DFT-r2SCAN predicts that CaAu$_{6}$Sn$_{2}$ (P4/mmm, #123) has a resistivity times mean free path along worst axis of 21.6 ×10⁻¹⁶ Ω m².

r²SCAN+rVV10 predicts that CsSeO$_{2}$F (P2$_{1}$/m, #11) has an electron density of states mass of 4.0 m_e, an effective density of conduction states at 300 K of 2e+20 per cm³, a distance to the next conduction band of 0.08 eV, a hole mass of 4.7 m_e, a hole density of states mass of 4.5 m_e and an effective density of valence states at 300 K of 2.4e+20 per cm³.

r²SCAN+rVV10 gives Cs$_{2}$ReBr$_{6}$ (Fm$\bar{3}$m, #225) an electron density of states mass of 2.6 m_e, an effective density of conduction states at 300 K of 1.1e+20 per cm³, a distance to the next conduction band of its spin of 0.12 eV, a hole mass of 2.3 m_e, a hole density of states mass of 3.2 m_e and an effective density of valence states at 300 K of 1.4e+20 per cm³.

DFT-r2SCAN predicts that Sc$_{6}$FeZn$_{5}$ (Immm, #71) has a bulk modulus of 80 GPa.

DFT-r2SCAN gives VZn$_{2}$ (I4/mmm, #139) a magnetic moment of 0.00 μB per atom.

DFT-r2SCAN gives YScIr$_{2}$ (Fm$\bar{3}$m, #225) an interband ε2 (3 eV) of 6.2 and an interband ε2 (5 eV) of 13.

DFT-r2SCAN gives V$_{3}$CP (Pnma, #62) an absorption of a small sphere in water (400 to 700 nm) of 14 μm²/μm³ and an absorption of a small sphere in water (700 to 1350 nm) of 4.1 μm²/μm³.

r²SCAN+SOC gives Na$_{3}$AgCl$_{4}$ (I4/mmm, #139) a r2SCAN gap with the coupling of 2.73 eV.

r²SCAN+SOC gives Si(PO$_{4}$)(OH) (C2/c, #15) a r2SCAN gap with the coupling of 6.72 eV.

DFT-r2SCAN predicts that BaHf$_{3}$N$_{4}$ (P6$_{3}$/mmc, #194) has a wavelength (dip in reflectance) of 500 nm and a reflectance (dip in reflectance) of 6 %.

r²SCAN+rVV10 predicts that C$_{9}$H$_{11}$NO$_{5}$ (P2$_{1}$, #4) has a mean Bader charge (C) of 0.69 e, a mean Bader charge (H) of 0.07 e, a mean Bader charge (O) of -1.16 e and a mean Bader charge (N) of -1.22 e.

DFT-r2SCAN gives CaGe(PO4)2 (C2/m) a nearest neighbours (P–O) of 1.50 Å, a nearest neighbours (Ge–O) of 1.82 Å and a nearest neighbours (Ca–O) of 2.38 Å.